Computed values

Pu2NiBaS4 in Cmcm, no. 63 by DFT (r2SCAN) → n(Ba 5p) per atom summed over filled states 6.0, centre of gravity of the occupied Ba 5p states with respect to the Fermi energy -14.02 eV, n(Ni 3d) per atom summed over filled states 8.9, centre of gravity of the occupied Ni 3d states with respect to the Fermi energy -1.54 eV, n(Pu 6d) per atom summed over filled states 2.2, n(Pu 5f) per atom summed over filled states 5.4
Rh6MgGeAs3 in P-6m2, no. 187 by DFT (r2SCAN) → ε″ (interband, 0.5 eV) 51, ε″ (interband, 0.75 eV) 38, ε″ (interband, 1 eV) 32, ε″ (interband, 1.25 eV) 27, ε″ (interband, 1.5 eV) 23, ε″ (interband, 2 eV) 19
Y2NiAuAl4 in Amm2 by DFT (r2SCAN) → formation energy from the elements -0.7 eV per atom
C16H15NO5S in P-1, no. 2 by hybrid DFT (HSE06) → calculated smallest valence-to-conduction band separation at the same k-point 3.66 eV, calculated band gap in the presence of spin-orbit coupling 3.66 eV